crystal, space group, case, theory, remark, result
α-magnesium sesquicarbide(001) slab, -, 5.6 Å film, MS-PBEl, -, electron affinity 2.28 eV
Au3Hf2, No. 129, -, DFT-PBEsol, -, lowest optical phonon at the zone centre (negative if imaginary) 43.91 cm⁻¹
Rb2AsOF5, No. 107, -, DFT-r2SCAN, -, bulk modulus 21 GPa
LaAu5, P6/mmm, "Zn substituting for Au (6-fold site), 10% Zn", DFT-r2SCAN, -, density of states within about 0.4 eV of the Fermi level 0.552 states/eV per atom
Pd3PtSr2, No. 166, "neutral interstitial H atom, 24-atom cell, from the pure elements", DFT-HSE06, doubtful: it includes the strain energy of another functional's geometry, defect formation energy -0.03 eV
Al6P5Sb, No. 5, -, r²SCAN+D3(BJ), -, volume 21.5 Å³/atom
AuSnBi, R3, -, DFT-HSE06, -, density of states within about 0.4 eV of the Fermi level 0.391 states/eV per atom
Sn3Br2I4, P-3m1, "Sb substituting for Sn (next to 3 Br and 3 I), 1 in 12", rVV10, "doubtful: the moment doesn't fit the electron count, so bands are partly filled on this k-mesh", net spin moment of the cell 0.556 μB; largest spin moment on one atom 0.197 μB
Ga7Hf, No. 225, "Si substitutional on Ga (next to 12 Ga), 1 in 28", DFT-PBEsol, -, density of states within about 0.4 eV of the Fermi level 0.471 states/eV per atom
Al3PAsSb, No. 20, "Sn substitutional on Al (next to 2 P and 2 Sb), 1 in 12", GAM, -, substitution energy 0.45 eV
Yb3LaS6, No. 11, "As substitutional on S (site 1 of 6), 1 in 24", DFT-PBEsol, -, substitution energy 0.14 eV
AsSe2, C2, -, HSE06+D3, -, computed smallest direct gap 2.165 eV